Calculated properties

tetragonal Ti₂SnCaO₆ (P4/mmm, no. 123) | DFT (PBE) (remark: doubtful) | CBM effective mass 0.63 m_e
monoclinic AlGaIn₂N₄ (Cm, no. 8) | BLYP | CBM effective mass 0.12 m_e
h-BN, (0001) biaxial strain, ε = +0.5% | non-SCC DFTB+LJ (tight binding) | CBM effective mass 0.58 m_e
willemite-II Si3N4 (I-43d), -3% biaxial strain in the (110) plane | GFN1-xTB (tight binding) | CBM effective mass 0.72 m_e [measured: Si3N4 (amorphous): electron mass = 0.5 m_e (film, approximate value)]